Sc2TiB6 (P6/mmm)
functional: r2SCAN meta-GGA
absolute value of eQV_zz/h at the titanium nucleus: 16.5 MHz
highest pure quadrupole resonance frequency of titanium: 3.53 MHz
main component V_zz of the EFG tensor at B: 0.50 ×10²¹ V/m²
η of the EFG at B: 0.90
absolute value of eQV_zz/h at the boron nucleus: 0.492 MHz
highest pure quadrupole resonance frequency of boron: 0.277 MHz

AgZn2GaS4 (I-42m, #121)
functional: r2SCAN shifted to the HSE06 gap
ordinary index n_o at 589 nm (E ⊥ c): 2.49
index of refraction for c-polarized light (589 nm): 2.47